First-principles data

Calculations on neutral antisite Ag on the Hf sublattice in Ag1 Hf1 In1 S4 (Imma, orthorhombic) (cell size N$_{atoms}$ = 56) with DFT-PBEsol yield a calculated largest gap near E$_{F}$ of 0.444 eV and a calculated gap between the highest occupied and lowest unoccupied levels of 0.000 eV. In the lab, Pb3O4 (P42/mbc) shows a formation enthalpy of -718.4 kJ/mol (298.15 K). Calculations on minium (trilead tetraoxide) with DFT-HSE06 (remark: doubtful: it includes the strain energy of another functional's geometry) yield a ΔH$_{f}$ of -1.02 eV/atom.